Calculated properties

Task: estimate the transition-state theory on ωB97M-V//r²SCAN+rVV10 result for the reaction Hf(NEtMe)4 → Hf(NEtMe)3* + NEtMe* (Hf(NEtMe)4 = tetrakis(ethylmethylamido)hafnium) on amorphous HfO2 with 6.7 OH per nm² (1.19 nm² cell, gas at 10 Pa) (remark: r2SCAN+rVV10 missed its lab check on sticking probabilities; crowded by its periodic images; includes a rearrangement of the surface; one patch of a glass that a learned potential made; with estimated vibrations).
Answer: common logarithm of the forward reaction rate coefficient (per second, from the adsorbed state) at 250 °C 0.3